When interstitial C at the asymmetric 31° grain boundary (-5 -3 4)/(-3 2 1) in θ-CuAl2 (site ranked 3 of 95 from the most stable by a learned potential, 0.91 solute atoms per nm²) is calculated with DFT-PBEsol (remark: not checked against measurements), the segregation energy with the solute's ground-state site in bulk CuAl2 taken as zero (negative when bound) is -0.47 eV.